First-principles data

zinc-blende AlAs, F(As), neutral, F relaxed off-center, resembling a vacancy-interstitial pair by r²SCAN → F off-site displacement Δr 1.31 Å
zinc-blende AlP in F4̄3m, F(P), charge state +2, F relaxed off-center by r²SCAN → F off-site displacement Δr 0.84 Å